[DFT (PBEsol)] tetragonal Cu₂RhPt (P4mm): Debye temperature from elastic constants = 350.7 K
[DFT (PBEsol)] GeSi3 (Fmm2): Debye temperature from elastic constants = 452.4 K
[DFT (r2SCAN)] tetragonal NbMo₂ (I4/mmm): Debye temperature from elastic constants = 427.3 K
[DFT (PBEsol)] tetragonal BGaP₂ (P-4m2): Debye temperature from elastic constants = 618.5 K
[DFT (PBEsol)] trigonal RuIrPtCu (P3m1): Debye temperature from elastic constants = 357.7 K
[DFT (PBEsol)] TaW2Nb (F-43m): Debye temperature from elastic constants = 292.1 K
[DFT (PBEsol)] NbMo (P4/nmm), 2 + 2 superlattice: Debye temperature from elastic constants = 410.1 K [experiment: Nb0.5Mo0.5 (alloy, bcc, Im-3m): Debye temperature = 380 K (calorimetric)]
[DFT (PBEsol)] hcp Y (P63/mmc), at 1 GPa: Debye temperature from elastic constants = 249.0 K [experiment: Y (α, P63/mmc) at ambient pressure: Debye temperature = 244.4 K (calorimetric, value at 0 K)]
[DFT (PBEsol)] cubic WIrGe₂ (Fm-3m): Debye temperature from elastic constants = 295.5 K
[DFT (PBEsol)] trigonal IrRhCu₂ (P3m1): Debye temperature from elastic constants = 393.1 K
[DFT (PBEsol)] Cs3KF4 (Pm-3m): Debye temperature from elastic constants = 189.7 K
[DFT (PBEsol)] wurtzite InN, (0001) biaxial strain, ε = +4.5%: Debye temperature from elastic constants = 369.1 K [experiment: unstrained InN (P63mc): Debye temperature = 660 K (298 K)]